Calculations on B on Si's site next to a vacancy of Si in zinc-blende SiGe (F-43m) (an ordered alloy, in its lowest form at each charge) with HSE06 (remark: it may have changed its form; not checked against measurements) yield a formation energy relative to the unstrained crystal at +2% biaxial strain in the (001) plane, most stable orientation, defect charge 0 of 201 meV.